First-principles data

Compound	Space group	Case	Method	Result
MgBeGe₂P₄	I4̄	-	PET-OMAD-S (machine-learned potential)	minimum optical phonon frequency ω_min at the Γ point (imaginary modes negative) 110.0 cm⁻¹
CdAt₂	R3̄m	under 1.5 GPa	rVV10	minimum optical phonon frequency ω_min at the Γ point (imaginary modes negative) 39.74 cm⁻¹
Au₃NbSe₃Te	R3m	-	PET-OMAD-S (machine-learned potential)	minimum optical phonon frequency ω_min at the Γ point (imaginary modes negative) 28.93 cm⁻¹
Ba2Zn2SiAl	P-6m2	-	PBEsol	minimum optical phonon frequency ω_min at the Γ point (imaginary modes negative) 60.69 cm⁻¹; basal-plane resistivity due to electron-phonon scattering at room temperature 36.94 uOhm cm; c-axis electron-phonon resistivity at room temperature 510.8 uOhm cm; electron-phonon coupling constant λ 0.456; electron MFP at room temperature 4.469 nm
InGa₃PAs₃	R3m	+1% strain applied along the [11̄00] axis	r2SCAN	minimum optical phonon frequency ω_min at the Γ point (imaginary modes negative) 43.94 cm⁻¹
La₆N₄TeS	C2/m	-	PBEsol	minimum optical phonon frequency ω_min at the Γ point (imaginary modes negative) 67.13 cm⁻¹
Sn₂PbSi	R3m	-	PBEsol	minimum optical phonon frequency ω_min at the Γ point (imaginary modes negative) 17.20 cm⁻¹
Ca4Au2AsP	P2/m	-	PBEsol	minimum optical phonon frequency ω_min at the Γ point (imaginary modes negative) -50.45 cm⁻¹